- CaZnP (C2/m), (001) surface, 18.8 Å film: LDA+U (remark: doubtful: it includes the strain energy of another functional's geometry) surface energy 0.6 J/m^2
- Ni5ZrSc4 (P4/mmm, #123): MACE-MPA-0 (machine-learned potential) V/N 16 Å^3/atom
- Mn2TaTi3 (P4/mmm, #123), (110) surface, 8.4 Å thick film: r2SCAN electronic density of states near the Fermi level (within about 0.2 eV) 0.973 states/eV per atom
- SnAg3 (I4/mmm, #139), (100) surface, 8.4 Å thick film: HSE06 (remark: doubtful: the k-mesh, or the interpolation on it, may be too coarse) electronic density of states near the Fermi level (within about 0.2 eV) 0.375 states/eV per atom
- Ga6NP3As2 (Pm, #6), Hg-for-Ga substitution (HgGa) (site 5 of 6), substituted fraction x = 1/12: HSE06 calculated maximum bandgap in the neighbourhood of the Fermi energy 0.688 eV, calculated energy separation between the highest filled and lowest empty states 0.000 eV
- Pb3S2Se (Immm), (100) surface, 8.4 Å film: r2SCAN+SOC (remark: doubtful: it includes the strain energy of another functional's geometry) surface energy 0.2 J/m^2
- CuAl3 (I4/mmm), Cd substituting for Al (site 1 of 2), 1 in 24: r2SCAN lattice parameter a 3.903 Å, lattice parameter c 7.827 Å, average distance from the dopant site to its 12 nearest neighbors 2.816 Å, volumetric strain based on volume per atom 1.290 %
- Nb4W3Mo4 (C2/m): PET-OMAD-S (machine-learned potential) formation enthalpy -0.1 eV/atom
- MoSSe (R3m), sheet, 4 layers: HSE06+D3 (remark: doubtful) valence band maximum below the vacuum level 5.0 eV
- SnCu3 (P6_3/mmc, #194), (0001) surface, 6.4 Å thick film: r2SCAN vacuum work function 4.6 eV
- ordered Cs1.5KNa0.5As (C2/m, #12): r2SCAN (remark: doubtful: the cell and its end members may not have kept one structure) mixing enthalpy with respect to R-3m Cs3Na3As2 and R-3m Cs3K3As2 -15.04 meV per atom
- V2CS2 (P-3m1): HSE06+D3(BJ) (remark: doubtful: it includes the strain energy of another functional's geometry) formation enthalpy -0.9 eV/atom
- Ag2HgGeTe2S2 (C2): r2SCAN formation enthalpy -0.2 eV/atom
- HfNb2WC4 (Cm): r2SCAN V/N 11 Å^3/atom
- Rh3Sn (P63/mmc), (10-10) surface, 9.6 Å film: HSE06 (remark: doubtful: it includes the strain energy of another functional's geometry) surface energy 1.5 J/m^2
- ordered GeS0.25Se0.75 (P2_1/m, #11), ultrathin sheet, 2 monolayers: rVV10 electron affinity 3.7 eV
- tantalum disulphide (R-3m, #166), Mn-for-Ta substitution (MnTa), substituted fraction x = 1/8: HSE06 electronic density of states near the Fermi level (within about 0.4 eV) 0.338 states/eV per atom, near-E_F spin polarization 9.48 %, max. atomic spin moment m_s 4.226 μB
- Bi2GaZr6 (P-62m, #189): r2SCAN bulk modulus B_0 108 GPa
- In2Te (C2/m, #12), (001) surface, 6.2 Å thick film: HSE06 calculated band gap 0.0 eV
- Sb2AsS2 (C2/m), Al substituting for S (3-fold site), 12.5% Al: rVV10 lattice parameter a 11.96 Å, lattice parameter b 4.073 Å, lattice parameter c 13.00 Å, average distance from the dopant site to its 3 nearest neighbors 2.819 Å, volumetric strain based on volume per atom 2.770 %
- Li2O (Fm-3m), H substituting for O, 1 in 16: r2SCAN+D3(BJ) substitution energy 8.2 eV
- Rb2VCl5Br (I4mm), neutral Br vacancy, 36-atom cell: r2SCAN (remark: doubtful: the run may have ended in a false, metastable or unconverged electronic or spin state) electronic density of states near the Fermi level (within about 0.4 eV) 0.274 states/eV per atom, max. atomic spin moment m_s 1.419 μB
- CuGeAsS (R3m, #160), (11-20) surface, 9.6 Å thick film: HSE12s electron affinity 4.7 eV
- Ba5InAl5 (P-6m2), neutral C interstitial, 33-atom cell, from the pure elements: HSE06 (remark: doubtful: it includes the strain energy of another functional's geometry) formation energy 1.7 eV
- SnTlFe2O6 (R3, #146), Ru-for-Fe substitution (RuFe) (site 2 of 2), substituted fraction x = 1/8: PBEsol substitution energy 1.5 eV
- MoTiC (R3m, #160), (11-20) surface, 7.5 Å thick film: HISS calculated band gap 0.0 eV
- BiSbS2I2 (Pmn2_1, #31), ultrathin sheet, 2 monolayers: r2SCAN+D3(BJ) average electron effective mass 0.34 mₑ
- PtCaAs (Pmc2_1, #26), (110) surface, 11.7 Å thick film: r2SCAN+rVV10+SOC electron affinity 3.6 eV
- Pt9ZrMg2 (P4/mmm, #123): OFR2 electronic density of states near the Fermi level (within about 0.4 eV) 0.701 states/eV per atom
- PtTe (R-3m, #166), Mg-for-Pt substitution (MgPt), 12.5% Mg substitution: r2SCAN+rVV10 electronic density of states near the Fermi level (within about 0.4 eV) 0.478 states/eV per atom
- W3NbTa2C6 (Cm, #8), Mo-for-W substitution (MoW) (site 2 of 3), substituted fraction x = 1/6: r2SCAN electronic density of states near the Fermi level (within about 0.4 eV) 0.496 states/eV per atom
- Cu2Sb3 (R-3c, #167), (10-10) surface, 8.1 Å thick film: HISS (remark: doubtful: the cells may differ in a second way, such as a distortion that only some of them made, so their differences needn't come from the stated change) vacuum work function 4.7 eV